Calculated properties

compound & symmetry & system & method & remark & result \\
\hline
Ir & Fm-3m & in shear on (111) along [11-2], other stresses relaxed & RPBE & not checked against measurements; in r2SCAN an instability sets in before the peak & engineering shear strain at the peak stress 15 % \\
amorphous Al2O3 with 7.2 OH per nm² & - & reaction [C4H10O3P]* + Mo(PhEt)2 → [C4H10O3P]Mo(PhEt)* + PhEt (Mo(PhEt)2 = bis(ethylbenzene)molybdenum) at a full inhibitor layer of butylphosphonic acid (bound by BuPO3H2 + OH* → PC4H10O3* + H2O; 5.4 per nm²), 1.11 nm² cell & optB88-vdW//r²SCAN+rVV10 & not checked against measurements; crowded by its periodic images; from a constrained structure, not a true saddle; one patch of a glass that a learned potential made; the constraint may raise the top; the reference layer relaxed to a lower form; the slab has a lower form & activation barrier (from the adsorbed state) 3.97 eV \\
amorphous Ta$_2$O$_5$ film surface with an areal OH density of 4.7/nm² & - & reaction [C4H9O3P]H* + HfCl4 → [C4H9O3P]HfCl3* + HCl at a full inhibitor layer of butylphosphonic acid (bound by BuPO3H2 + OH* → PC4H10O3* + H2O; 4.7 per nm²), 1.27 nm² slab cell, gas phase at 10 Pa & transition-state theory on optB88-vdW//r²SCAN+rVV10 & not checked against measurements; one patch of a glass that a learned potential made; the slab has a lower form; with estimated vibrations & Arrhenius activation energy of the reaction from the adsorbed state (250 °C) 0.93 eV; log10 of the rate constant of the reaction from the adsorbed state in s⁻¹ (250 °C) 2.4; log10 of the reaction probability per collision (250 °C) -8.8 \\
one Ag atom on free-standing pristine graphene, at 6% biaxial tension & - & - & rev-vdW-DF2 on r²SCAN+rVV10 geometries & not checked against measurements & barrier to pass through the sheet from where it lands 8.42 eV \\
Al(N(CH3)2)Cp adsorbed on Al/Sc-terminated Al3Sc(111) & - & - & r²SCAN+rVV10//rev-vdW-DF2 & the same calculation in rev-vdW-DF2 missed its lab check & formation energy (against Al(s), CH4(g), NH3(g) and H2(g)) 6.75 eV \\
amorphous In-Ga-Zn-O (In:Ga:Zn = 2:1:2) & - & Zn atom (bonded to 4 O; 3.37 Å from the defect) at interstitial H (charge +1; as a hydroxyl; nearest metals Zn at 2.5 Å, Zn at 2.5 Å, Zn at 2.5 Å, In at 2.6 Å and In at 2.7 Å) & LAK on r²SCAN geometries & such values missed their lab check; a learned potential made the glass; the structure isn't a minimum in HSE06; the sign means little, as η is near 1 & quadrupole coupling C_Q of ⁶⁷Zn 17.9 MHz \\
amorphous GeS2 & - & reaction Ge-S + H2O → Ge-OH + H-S of one molecule with one Ge-S bond, lowest found in a search over such bonds & r²SCAN on r²SCAN+rVV10 geometries & the same calculation in r2SCAN+rVV10 missed its lab check on reaction energies; a learned potential made the glass; the attacked bond doesn't fully break & reaction energy (from the free gas and the empty glass, negative if favourable) -0.65 eV \\
baddeleyite-type hafnium oxide & - & complex formed by a H interstitial defect and an Y substitutional on Hf (H$_{\mathrm{i}}$–Y$_{\mathrm{Hf}}$), q = 0 & DFT-r2SCAN & such values missed their lab check & initial-state O 1s binding-energy shift from the perfect crystal (one atom 5.1 Å from the defect's centre) 0.20 eV \\
amorphous In-Ga-Zn-O (In:Ga:Zn = 5:1:6) & - & Zn atom (bonded to 5 O; 3.98 Å from the defect) at an O vacancy (charge 0; the missing O was bonded to 1 In, 1 Ga and 2 Zn; nearest metals Ga at 1.5 Å, In at 2.0 Å, Zn at 2.1 Å, Zn at 2.8 Å and Zn at 2.9 Å) & HSE06 on r²SCAN geometries & such values missed their lab check; a learned potential made the glass & quadrupole coupling C_Q of ⁶⁷Zn 16.9 MHz \\
gas-phase dissociative electron attachment e⁻ + BMe(NEt2) → BMe + NEt2⁻ & - & - & r²SCAN-D4//ωB97X-D3(BJ) & not checked against measurements & thermochemical threshold energy at 0 K 3.68 eV \\
amorphous In-Ga-Zn-O (In:Ga:Zn = 1:1:2) & - & 12 O atoms (those within 4 Å of the defect) at an O vacancy holding one H (charge +1; as H on metal; the missing O was bonded to 1 In, 1 Ga and 2 Zn; nearest metals Zn at 2.0 Å, Zn at 2.0 Å, In at 2.2 Å, Ga at 2.5 Å and Zn at 3.4 Å) & DFT-r2SCAN & not checked against measurements; a learned potential made the glass; without the cell's charged background, about 0.2 eV higher per unit of positive charge & mean initial-state O 1s binding-energy shift (relative to the same atoms without the defect) 0.20 eV \\
niobium & Im$\bar{3}$m, #229 & N interstitial defect (N$_{\mathrm{i}}$), p(N$_2$) = 1 bar, compound formation neglected & RPBE on rescaled r²SCAN geometries & the same calculation in r2SCAN missed its lab check on heats of solution; beyond the dilute limit, so only a formal value & log10 of the solubility in N atoms per host atom (100 °C) 24.3; log10 of the solubility in N atoms per host atom (400 °C) 11.7; log10 of the solubility in N atoms per host atom (800 °C) 5.9 \\
the reaction Ti(CH3C(CH2)CH3)I3* → TiI3* + CH3C(CH2)CH3* on Al-terminated γ-TiAl(110) & - & - & rev-vdW-DF2 & this method missed its lab check; only an estimate, as no saddle converged & activation barrier from the adsorbed reactant 0.24 eV \\
Ag_4 cluster on TiN(111) with F at 100% of the next-layer N sites & - & most favorable stacked or standing-up configuration & r²SCAN+rVV10 & an idealized termination & shortest Ag-Ag distance within the cluster 2.59 Å; shortest distance to a surface F atom 2.57 Å; net Bader charge on the cluster 0.22 e; net Hirshfeld spin moment on the cluster 0.0 μB; adhesion energy against the free cluster frozen in this shape (positive if bound) 0.71 eV \\
amorphous SiO$_2$ film surface with an areal OH density of 4.1/nm² & - & reaction [C2H3O2]* + HfCp2Cl2 → Cl* + [C2H3O2]Hf(C5H5)2Cl (HfCp2Cl2 = dichlorobis(cyclopentadienyl)hafnium) at a full inhibitor layer of acetic acid (bound by AcOH + OH* → C2H3O2* + H2O; 3.4 per nm²), 1.45 nm² surface unit cell & HSE06-D3(BJ)//r²SCAN+rVV10 & not checked against measurements; one patch of a glass that a learned potential made; the slab has a lower form & reaction energy (from the separated reactants to the separated products) 0.45 eV \\
silicon & - & Mo interstitial defect (Mo$_{\mathrm{i}}$), net spin moment: 1 μB for charge +1, 0 μB for charge 0 & DFT-r2SCAN & - & mass-weighted displacement ΔQ between the charge states (+1/0) 0.90 amu^½ Å; largest displacement of an atom between the charge states (+1/0) 0.06 Å \\